{"formula": "cadmium telluride", "sg": "F-43m", "case": "strained along the (110) plane normal, no lateral cell relaxation", "xc": "RPBE", "remark": "not checked against measurements; in r2SCAN an instability sets in before the peak", "ideal strength in uniaxial strain (first peak of the true stress) [GPa]": 4.75, "engineering tensile strain at the peak stress [%]": 18}